Simulation summary

V6Hf2Co2TlNa5O24 (space group C2) was studied in r²SCAN, where its free energy of adsorbed OH equals -1.32 eV, its free energy of the step from OH to O equals 0.90 eV and its distance from 1.6 eV of the free energy of the step from OH to O equals 0.70 eV.